DFT results

[hybrid DFT (HSE06)] m-zirconia, Ta–C defect pair (Ta(Zr)–C(O)), charge 0, spin 1/2, on the O site with 4 Zr at a mean 2.21 Å, about C1 symmetry, nucleus: Zr with 6 O at 2.04 to 2.31 Å and 1 C at 2.25 Å, 2.25 Å from the atom with the most spin (remark: hardly checked against measurements for such a metal; this charge is never the stable one; the isotropic part is numerically unsure by about 3 MHz; the isotropic part lacks core polarization): ⁹¹Zr isotropic hyperfine coupling constant = -27.7 MHz